| Compound | Functional | Remark | ΦBn [eV] | ΦBp [eV] |
|---|---|---|---|---|
| Tl (0001) contact to single-layer MoSe2 | r2SCAN+rVV10 with HSE06 band edges | this method failed a lab check: a barrier's change between two contacts, against spectra | 0.335 | 1.47 |
| IrO2 (110)/SmSF (001) Schottky contact | r2SCAN+rVV10 with HSE06 band edges | this method failed a lab check: a barrier's change between two metals on one substrate; 4f levels left out | 0.865 | 1.17 |
| PtCoO2 (01-12)/Nb2Se9 (010) Schottky contact | r2SCAN+rVV10 with HSE06 band edges | this method failed a lab check: a barrier's change between two metals on one substrate | 0.961 | 0.527 |
| CoSi2 (111) contact to single-layer PdSe2 | r2SCAN+rVV10 with HSE06 band edges | the sheet didn't stay whole; this method failed a lab check: a barrier's change between two contacts, against spectra | 0.973 | 1.27 |
| Rh (111)/WS2 (0001) Schottky contact | r2SCAN+rVV10 with HSE06 band edges | this method failed a lab check: a barrier's change between two metals on one substrate | 0.747 | 0.757 |
| HoAs (100)/ZnSe2 (100) Schottky contact | r2SCAN+rVV10 with HSE06 band edges | this method failed a lab check: a barrier's change between two metals on one substrate; 4f levels left out | 1.09 | 0.561 |
| Pt6Si5 (001)/BeS (110) Schottky contact, coincidence cell 3 | r2SCAN+rVV10 with HSE06 band edges | this method failed a lab check: a barrier's change between two metals on one substrate | 1.82 | 2.26 |
| Fm-3m YP(100) on Pnma SrSnO3(010) | r2SCAN+rVV10 with HSE06 band edges | this method failed a lab check: a barrier's change between two metals on one substrate | -0.163 | 3.74 |
| R-3c Ti2O3(0001) on P63mc CdSe(0001)A | r2SCAN+rVV10 with HSE06 band edges | this method failed a lab check: a barrier's change between two metals on one substrate | -0.615 | 2.07 |
| YPt2 (110)/AgAlTe2 (110) Schottky contact | r2SCAN+rVV10 with HSE06 band edges | this method failed a lab check: a barrier's change between two metals on one substrate | 1.13 | 0.835 |
| VRh3 (110)/cubic LaAlO3 (110) Schottky contact | r2SCAN+rVV10 with HSE06 band edges | this method failed a lab check: a barrier's change between two metals on one substrate | 1.31 | 3.56 |
| ThN (100)/Cu2ZnSnS4 (100) Schottky contact | r2SCAN+rVV10 with HSE06 band edges | this method failed a lab check: a barrier's change between two metals on one substrate | -0.0358 | 1.37 |